DFT results

Within DFT (r2SCAN), Y10Ga3Te3 [P-62m] is found to have an unscreened intraband plasma energy of 1.65 eV, a lowest principal unscreened plasma frequency of 1.55 eV, a lowest plasmon energy of 13.33 eV, a solar-weighted absorptance of an optically thick sample of 49 %, a light transmittance τ$_{v}$ of a 10 nm layer of 30 % and a width of the photon-energy range with hyperbolic dispersion of 0.00 eV.
Within r2SCAN+rVV10, Rb2PtI4Cl2 [C2/m] is found to have a V$_{zz}$(Rb) of -1.32 ×10²¹ V/m², a (V$_{xx}$ − V$_{yy}$)/V$_{zz}$ at the Rb site of 0.51, a Rb quadrupolar coupling constant C$_{Q}$ (absolute value) of 4.28 MHz, a frequency of the uppermost Rb NQR line of 2.23 MHz, a V$_{zz}$(I) of 81.1 ×10²¹ V/m² and a (V$_{xx}$ − V$_{yy}$)/V$_{zz}$ at the I site of 0.03.
Within DFT (r2SCAN), BaSr$_{2}$Ag$_{2}$ [P4/mbm] is found to have a Sr quadrupolar coupling constant C$_{Q}$ (absolute value) of 26.9 MHz, a frequency of the uppermost Sr NQR line of 4.49 MHz, a V$_{zz}$(Ag) of -4.72 ×10²¹ V/m² and a (V$_{xx}$ − V$_{yy}$)/V$_{zz}$ at the Ag site of 0.98.
CeAg2Se3 [#11] was studied in r2SCAN+rVV10, where its formation energy from the elements equals -0.95 eV per atom.
Within r2SCAN+rVV10 shifted to the HSE06 gap, SiC$_{3}$H$_{9}$Cl [P2$_{1}$/m] is found to have a zero-frequency electronic refractive index of 1.57, a clamped-ion dielectric permittivity ε(∞) of 2.45, a refractive index at 589 nm of 1.58, an optical anisotropy Δn in the long-wavelength limit of 0.043, a birefringence Δn at 589 nm of 0.045 and a reciprocal dispersive power of 57.
In$_{2}$TeSe$_{2}$ [I4$_{1}$md] was studied in r2SCAN+rVV10, where its elastic tensor component C$_{11}$ equals 39.0 GPa, its elastic tensor component C$_{12}$ equals 9.5 GPa, its elastic tensor component C$_{13}$ equals 9.0 GPa, its elastic tensor component C$_{33}$ equals 30.9 GPa, its elastic tensor component C$_{44}$ equals 12.8 GPa and its elastic tensor component C$_{66}$ equals 6.9 GPa.
CsSbCl$_{4}$F$_{2}$ [P4$_{2}$/m] was studied in r2SCAN+rVV10, where its formation energy from the elements equals -1.82 eV per atom.
Within DFT (r2SCAN), Ba$_{2}$MgF$_{6}$ [P2$_{1}$/c] is found to have an energy separation between the two highest valence bands of 0.00 eV.
Within DFT (r2SCAN), W$_{2}$Rh$_{9}$Ga [P4/mmm] is found to have a Ga 4p orbital occupancy per atom of 2.1 and a normalized first moment of the occupied Ga 4p projected density of states about E$_{F}$ of -3.87 eV.
Within r2SCAN+rVV10, La$_{5}$GaSe$_{8}$ [I$\bar{4}$] is found to have a shear modulus μ of 30.2 GPa, a Young's modulus of 78.1 GPa, a Poisson's ratio of 0.29, a D$_{calc}$ of 6.22 g cm⁻³, a bulk modulus under hydrostatic loading of 62.9 GPa and a universal anisotropy factor A$_{U}$ of 0.43.
Within r2SCAN+rVV10 shifted to the HSE06 gap, Bi$_{2}$AlS$_{4}$Cl [C2/m] is found to have a zero-frequency electronic refractive index of 2.89, a clamped-ion dielectric permittivity ε(∞) of 8.35, a refractive index at 589 nm of 3.16, an optical anisotropy Δn in the long-wavelength limit of 0.183, a birefringence Δn at 589 nm of 0.217 and a direct absorption onset at α = 1 μm⁻¹ of 2.84 eV.
HfTiMoZn [P4mm] was studied in DFT (r2SCAN) (remark: metallic, and in good metals electrons carry most of the heat), where its Wiedemann–Franz electronic thermal conductivity at 300 K equals 22 W/mK, its Pugh ratio (K/G) equals 3.14, its longitudinal sound velocity v$_{L}$ equals 4.49 km s⁻¹, its transverse acoustic velocity equals 2.12 km s⁻¹, its v$_{m}$ equals 2.39 km s⁻¹, its Θ$_{D}$ equals 277 K and its amorphous limit of the lattice thermal conductivity equals 0.74 W/mK.
Within DFT (r2SCAN), Ag$_{3}$PS$_{3}$ [C2/c] is found to have a volume of 21.2 A^3/atom.
Within DFT (r2SCAN), Ti$_{2}$Mn$_{2}$Fe$_{2}$GeSi [P$\bar{4}$m2] is found to have an elastic tensor component C$_{11}$ of 229 GPa, an elastic tensor component C$_{12}$ of 31.5 GPa, an elastic tensor component C$_{13}$ of 120 GPa, an elastic tensor component C$_{33}$ of 143 GPa, an elastic tensor component C$_{44}$ of 100 GPa and an elastic tensor component C$_{66}$ of 12.6 GPa.
Within DFT (r2SCAN), Zr$_{4}$GaC$_{2}$P [P$\bar{6}$m2] is found to have a Zr 4d orbital occupancy per atom of 2.9, a Ga 4s orbital occupancy per atom of 1.3, a normalized first moment of the occupied Ga 4s projected density of states about E$_{F}$ of -5.70 eV, a Ga 4p orbital occupancy per atom of 2.2, a normalized first moment of the occupied Ga 4p projected density of states about E$_{F}$ of -1.68 eV and a C 2p orbital occupancy per atom of 3.3.
Within DFT (r2SCAN), Sr$_{2}$Ag$_{5}$In$_{4}$ [Fmmm] is found to have a ρλ along the worst axis of 26.8 ×10⁻¹⁶ Ω m².